Computed values

We ran BEEF-vdW on Hf4Se7S (Cm) and found that its formation enthalpy is -1.4 eV per atom.